The H-Fe pair (Hᵢ–Feᵢ) in Si (silicon) (charge +1, spin 1, about Cs symmetry, nucleus: H with 2 Si at 1.64 to 1.72 Å, part of the defect, 3.09 Å from the atom with the most spin) was studied in PBEsol on HSE06 geometries, where its ¹H Fermi contact coupling equals -27.1 MHz, its axial component b of the ¹H hyperfine tensor (with A∥ = a + 2b) equals 2.06 MHz and its Voronoi atomic spin population ρ equals -0.025 electrons.

Within transition-state theory on optB88-vdW//r2SCAN+rVV10, the reaction [C2H5O]* + HfCp(NMe2)3 → NMe2* + [C2H5O]Hf(C5H5)(NMe2)2 (HfCp(NMe2)3 = (cyclopentadienyl)tris(dimethylamido)hafnium) at a full inhibitor layer of ethanol (bound by EtOH → C2H5O* + ½ H2; 6.7 per nm²), less one molecule per cell, on bare tungsten(110) (at a gas pressure of 10 Pa, in a 1.48 nm² simulation cell) (remark: not checked against measurements; a structure isn't fully relaxed; from a constrained structure, not a true saddle; its electronic state is in doubt; the final products' energy is unknown; the reference layer relaxed to a lower form; with estimated vibrations) is found to have a log10 of the net rate per site in s⁻¹ at 150 °C, ignoring competing reactions of -46.0, a log10 of the net rate per site in s⁻¹ at 250 °C, ignoring competing reactions of -38.6 and a log10 of the net rate per site in s⁻¹ at 350 °C, ignoring competing reactions of -33.5.

An N atom (bonded to 2 H and C, and to Hf of the surface; donating 2 H bonds to F) of intact adsorbed aniline on monoclinic HfO₂ (-111) surface after fluorination (18.3 × 10¹⁴ F atoms/cm²) (θ = 0.76 nm⁻²) was studied in PBEsol ΔSCF on r2SCAN+rVV10 geometries (remark: not checked against measurements; the surface is metastable, as it has a lower form; a bond of the surface opens), where its ΔEB(N 1s) relative to N bound to 2 H and C in aniline vapor equals 1.42 eV.

Within ωB97X-D3(BJ), gaseous AlMe(OMe) (name: methoxo(methyl)aluminium) is found to have a Hirshfeld charge on Al of 0.43 e, a Hirshfeld charge on the CH₃ ligand of -0.17 e, a Hirshfeld (stockholder) charge of coordinated methoxide of -0.26 e, a Hirshfeld spin on Al of 0.77, a spin population on the CH₃ ligand from Hirshfeld analysis of 0.15 and a sum of Hirshfeld atomic spin populations over the methoxo ligand of 0.08.

Ta_3/1T-HfS₂ (monolayer) (lowest-energy 3D or upright configuration) was studied in r2SCAN+rVV10, where its shortest Ta-Ta internuclear distance in the cluster equals 2.53 Å, its shortest distance to a surface S atom equals 2.37 Å, its Q_Bader of the cluster equals 1.93 e, its total Hirshfeld spin moment of the cluster equals 1.3 Bohr magnetons and its cluster–support adhesion energy, E_adh (gas-phase cluster fixed in the adsorbed geometry as reference, positive for binding) equals 7.23 eV.

The oxygen monovacancy (V_O) in ZnInGaO₄ (indium gallium zinc oxide) [R3m] (direction-averaged, ordered crystal model, O site in a 1 Zn/3 In coordination shell, defect charge q = +2, N_def = 1×10^20 cm^-3, phonon-electron scattering omitted) was studied in PBEsol (partly with r2SCAN force constants) + T-matrix and Boltzmann transport (remark: the same calculation in r2SCAN missed its lab check on dopants that give free carriers; the defect's scattering is probably a little low; the real, disordered material conducts heat much less well; probably a little high, from the phonon mesh; a lower structure may have been missed; this charge state may not be the stable one), where its reduction in lattice thermal conductivity at 300 K equals 19 % and its additional thermal resistivity at 300 K equals 9.8 m K/kW.

SiCl₃N(CH₃)₂* ⟶ SiCl₂N(CH₃)₂* + Cl* at the Si-terminated (011) facet of PtSi (lattice constants b < a < c) was studied in optB88-vdW//rev-vdW-DF2 (remark: not checked against measurements), where its reaction energy for separately adsorbed reactants and products equals -1.42 eV.

layered hexagonal (held flat) AlN with Sc on 16.7% of the cation sites (stress-free, one quasi-random Al40Sc8N48 cell) was studied in HSE06 on r2SCAN+rVV10 geometries (remark: this method missed its lab check), where its calculated bandgap (counting any defect levels) equals 3.46 eV.

[Zn(HS)(H₂O)₄]⁺(aq) (distorted trigonal bipyramidal, singlet; ligand, in any protonation state: sulfide) was studied in B3LYP-D4/C-PCM with no outer waters, where its highest ν_harm equals 3825 cm⁻¹.

F on O's site next to interstitial H in alpha-Al2O3 [R-3c] (in its lowest form at each charge) was studied in HSE06 hybrid DFT (remark: the pair may not be bound; not checked against measurements), where its lowest eigenvalue of the elastic dipole tensor in charge state +2, with the Fermi level at the VBM (positive for lattice expansion) equals 2.3 eV, its median eigenvalue of Pij for q = +2 and EF = Ev (positive = lattice expansion) equals 3.7 eV and its highest elastic dipole principal value for the defect with charge +2, Fermi level at the top of the valence band (expansion positive) equals 26.4 eV.

Within r2SCAN+rVV10, EtCOOH adsorbed on α-cristobalite SiO2(101) with 4.9 single silanols per nm² (molecular adsorbate, areal density 0.61 nm⁻²) is found to have a deformation energy of the surface of 0.25 eV, a molecular deformation energy on adsorption of 0.10 eV, an interaction energy of the deformed adsorbate and surface of -1.34 eV and a nonlocal dispersion contribution to the adsorption energy of -0.26 eV.

Within r2SCAN meta-GGA, an oxygen vacancy in an O-excess (5.6 nm⁻²) stack of monoclinic HfO₂(010) between W(110) electrodes (1.8 Å from the outermost electrode layer at interface 1, site with 2 Hf + 2 W nearest neighbours, areal density 9.4×10¹³ cm⁻²) (remark: one site in one model) is found to have a defect-to-electrode electron transfer (Bader charge analysis) of 1.17 and a nearest W-W distance spanning the vacancy of 2.64 Å.